a shorted capacitor of polar (Pca21) Hf0.5Zr0.5O2 (001) between W(110) electrodes, 10 cation planes thick, ordered alloy, bcc W strained to fit the film, abrupt single-domain model, polarization counted from cubic fluorite by PBEsol on r²SCAN+rVV10 geometries (remark: the same calculation in r2SCAN+rVV10 missed its lab check; includes any change in the interface's bonding) -> Δφ$_{Bn}$ on switching P from pointing toward the electrode to pointing away from it -0.45 eV